## a-HfO2 (6.7 F/nm²), Si atom (bonded to 3 H and Si; one of 2 alike) of intact adsorbed Si2H6, surface coverage 0.84 nm⁻²
PBEsol ΔSCF on r2SCAN+rVV10 geometries results
remark: not checked against measurements; one small patch, and a learned potential made the glass; the surface is metastable, as it has a lower form
core-level Si 2p3/2 binding-energy shift (relative to Si bonded to 3 H and Si in gaseous Si2H6): -0.02 eV

## β-Si3N4(0001) surface with 6.0 NH2 and 6.0 NH groups per nm², Si atom (in Cl5H5HfN3Si2; bonded to 2 N, 2 Cl and Si) of the adsorbed product of the step Hf-N-H* + Si2Cl6 → Hf-N-Si(SiCl3)Cl2* + HCl (earlier: HfCl4 binds at N-H and loses Cl as HCl, then NH3 replaces the grafted group's Cl with NH2, releasing HCl (three times); SiCl3 = trichlorosilyl), surface coverage 0.67 nm⁻²
PBEsol ΔSCF on r2SCAN+rVV10 geometries results
remark: not checked against measurements; the product may have lower forms
core-level Si 2p3/2 binding-energy shift (relative to Si bonded to 3 Cl and Si in gaseous Si2Cl6): -4.22 eV